Simulation summary

When Hf$_{3}$N$_{7}$Ta$_{4}$ in C2/m is calculated with MACE-MPA-0 (machine-learned potential), the wavenumber of the lowest-lying optical phonon at the Brillouin zone centre (negative if imaginary) is 62.23 cm⁻¹. We ran SG4 on La$_{2}$LuO$_{6}$Y in P$\bar{3}$m1 and found that its wavenumber of the lowest-lying optical phonon at the Brillouin zone centre (negative if imaginary) is -50.36 cm⁻¹, its mean clamped-ion dielectric constant is 4.457, its threshold energy for strong absorption (10 per micrometer) is 4.348 eV, its reflectivity at 589 nm is 15.03 %, its RI at 589 nm is 2.266 and its imaginary refractive index (589 nm) is 0.005. We ran EAM (force field) on FePtTaTi in F$\bar{4}$3m and found that its wavenumber of the lowest-lying optical phonon at the Brillouin zone centre (negative if imaginary) is 132.2 cm⁻¹. We ran DFT (PBEsol) on LiO$_{6}$RuSr$_{2}$ in I4/m (remark: doubtful) and found that its wavenumber of the lowest-lying optical phonon at the Brillouin zone centre (negative if imaginary) is 62.45 cm⁻¹. When C6H16Al2Cl4N2 in P-1 (at 1.5 GPa) is calculated with rVV10, the wavenumber of the lowest-lying optical phonon at the Brillouin zone centre (negative if imaginary) is 59.72 cm⁻¹. We ran DFT (PBEsol) on Mg$_{7}$Pb in P$\bar{6}$m2 and found that its wavenumber of the lowest-lying optical phonon at the Brillouin zone centre (negative if imaginary) is 68.86 cm⁻¹. We ran SevenNet-l3i5 (machine-learned potential) on FeIn$_{2}$O$_{6}$Sn in R3 and found that its wavenumber of the lowest-lying optical phonon at the Brillouin zone centre (negative if imaginary) is 109.1 cm⁻¹. When Al$_{2}$As$_{5}$In$_{4}$Sb in P3m1 is calculated with GAM, the wavenumber of the lowest-lying optical phonon at the Brillouin zone centre (negative if imaginary) is 24.83 cm⁻¹. We ran HISS+SOC on InAsS4 in I-4 and found that its wavenumber of the lowest-lying optical phonon at the Brillouin zone centre (negative if imaginary) is 76.79 cm⁻¹. We ran DFT (PBEsol) on CaO$_{6}$PRaSc in F$\bar{4}$3m and found that its wavenumber of the lowest-lying optical phonon at the Brillouin zone centre (negative if imaginary) is 76.24 cm⁻¹, its mean clamped-ion dielectric constant is 4.671, its direction-averaged n(0) is 2.161 and its extraordinary minus ordinary refractive index is 0.000. We ran HSE06 hybrid DFT on Au$_{6}$PdSn in I4/mmm and found that its wavenumber of the lowest-lying optical phonon at the Brillouin zone centre (negative if imaginary) is 47.83 cm⁻¹. When Al$_{2}$C$_{2}$MoNb$_{3}$ in P3m1 is calculated with DFT (PBEsol), the wavenumber of the lowest-lying optical phonon at the Brillouin zone centre (negative if imaginary) is 84.02 cm⁻¹.